Simulation summary

With r2SCAN+rVV10, we obtain for LaPt3B in P6/mmm (ε_biax = -0.8% in the (0001) plane) a density of states N(E) averaged over approximately E_F ± 0.2 eV of 0.384 states/eV per atom. Calculations on LuTaO4 (lutetium tantalate) in P2_1/c with SevenNet-0 (machine-learned potential) yield a G_Hill of 52.73 GPa, a Hill-averaged Young's modulus of 128.7 GPa, a Voigt-Reuss-Hill Poisson ratio ν_VRH of 0.220, a v_L (polycrystal) of 3.978 km s⁻¹, a transverse wave speed c_T in a polycrystalline solid of 2.383 km s⁻¹ and an elastic Debye temperature θ_D of 338.1 K. With DFT-PBE, we obtain for Ga2InAl2N5 in R3m (-1% biaxial strain in the (0001) plane) a strain energy per atom of 3.372 meV per atom and a mean biaxial stress (tension positive) of -5.608 GPa. With DFT-PBE, we obtain for PbVS3 in P6_3/mmc a V/N of 20.6 Å3/atom. Calculations on Li3Ge2 in P4/mbm with PET-OMat-S (machine-learned potential) yield a G_Hill of 18.44 GPa, a Hill-averaged Young's modulus of 46.88 GPa, a C11 of 48.35 GPa, a C12 of 39.32 GPa, a C13 of 14.74 GPa and a C33 of 72.90 GPa. With DFT-PBEsol, we obtain for Gd2SeP in R-3m (ε_biax = +0.5% in the (0001) plane) an ε_zz (z normal to the (0001) plane) of -0.462 %. With DFT-PBEsol, we obtain for TlCl (thallium chloride) in Cmcm (ε_biax = +0.5% in the (100) plane) an ε_s of 23.0. As measured, unstrained TlCl (Pm-3m) has a static permittivity of 31.9 (table mostly at 300 K). Calculations on orthorhombic silicon diselenide with r2SCAN+D3(BJ) yield an effective mass of electrons of 0.67 m_0. With EAM (force field), we obtain for TiW in Cmmm (-3% uniaxial strain parallel to [010]) a V/N of 16.5 Å3/atom. With DFT-PBEsol, we obtain for SnWO5 in Cc a theoretical electronic band gap of 1.68 eV. With DFT (r2SCAN), we obtain for FeWN2 in P-6m2 a magnetic moment of 0.00 μB per atom. With DFT-PBE, we obtain for ordered Cd0.6Hg0.4S0.6Se0.4 in R3m a lowest zone-center optical phonon frequency (negative if imaginary) of 18.99 cm-1.